## iridium copper boride (Ir2CuB) in No. 194, (0001) facet
r²SCAN results
surface energy: 1.96 J/m2

## intermetallic IrCd4 in No. 229, (2 1 1) facet
r²SCAN results
surface energy: 0.97 J/m2

## PdS2O7 in No. 63, (1 1 0) facet
r²SCAN+rVV10 results
surface energy: 0.17 J/m2

## barium gold antimonide (BaAuSb) in No. 216, (2 1 0) facet
r²SCAN results
remark: perhaps lowered by a distortion
surface energy: 0.21 J/m2

## lutetium copper oxide (LuCu3O6) in No. 12, (0 0 1) facet
r²SCAN+U+rVV10 results
surface energy: 0.32 J/m2

## intermetallic NbGaAl2 in No. 119, (1 0 1) facet
r²SCAN results
surface energy: 1.93 J/m2

## iron arsenide (Fe2As) in No. 189, (11-20) facet
r²SCAN results
surface energy: 0.65 J/m2

## TiGeSi in No. 63, (0 4 1) facet
r²SCAN results
surface energy: 1.20 J/m2

## Li2BiSbO6 in No. 34, (0 1 1) facet
r²SCAN results
remark: may be polar
surface energy: 1.12 J/m2

## zinc rhodium oxide (ZnRh2O4) in No. 227, (1 1 1) facet
r²SCAN results
surface energy: 1.75 J/m2

## Li2Mo3Te4 in P-1, (010) surface
r²SCAN+rVV10 results
surface energy: 0.45 J/m2

## magnesium iridium beryllium boride (Mg2Ir5BeB2) in No. 127, (3 1 0) facet
r²SCAN results
surface energy: 2.33 J/m2

## intermetallic Sr2Ir5Ga2 in No. 166, (01-12) facet
r²SCAN results
surface energy: 1.58 J/m2

## SnGeTe2 in No. 160, (10-14) facet
r²SCAN results
surface energy: 0.19 J/m2

## Lu2Zn4ThO4S5 in No. 119, (1 0 1) facet
r²SCAN results
surface energy: 0.82 J/m2

## hafnium niobium oxide (HfNb3O6) in No. 148, (21-31) facet
r²SCAN results
surface energy: 1.31 J/m2